| Compound | Case | Method | Result |
|---|---|---|---|
| antipolar orthorhombic (Pbca) ZrO2 with Gd on 12.5% of the cation sites and compensating vacancies on 3.12% of the O sites | clamped to the polar phase's (111) plane at +2% biaxial strain, in its own lowest orientation, one quasi-random Zr28Gd4O62 cell | r²SCAN+rVV10 | ECN(Gd) 6.8; mean bond distance of Gd to its bonded neighbours 2.336 Å; ECN(Zr) 6.5; mean bond distance of Zr to its bonded neighbours 2.152 Å; ECN(O) 3.3; mean bond distance of O to its bonded neighbours 2.165 Å |
| antipolar Hf0.5Zr0.5O2 (orthorhombic, Pbca, No. 61) with cation-site occupancies of 3.12% La and 3.12% Gd and a compensating O-site vacancy fraction of 1.56% | relaxed lattice parameters and positions (zero stress), one Hf15Zr15LaGdO63 SQS, no configurational averaging | r²SCAN+rVV10 | ECN(Gd) 6.8; mean bond distance of Gd to its bonded neighbours 2.294 Å; ECN(O) 3.4; mean bond distance of O to its bonded neighbours 2.143 Å |
| polar orthorhombic (Pca21) HfO2 with Gd on 6.25% of the cation sites and compensating vacancies on 1.56% of the O sites | clamped to the polar phase's (001) plane at +2% biaxial strain, in its own lowest orientation, one quasi-random Hf30Gd2O63 cell | r²SCAN+rVV10 | ECN(Gd) 6.4; mean bond distance of Gd to its bonded neighbours 2.303 Å; ECN(Hf) 6.5; mean bond distance of Hf to its bonded neighbours 2.135 Å; ECN(O) 3.3; mean bond distance of O to its bonded neighbours 2.141 Å |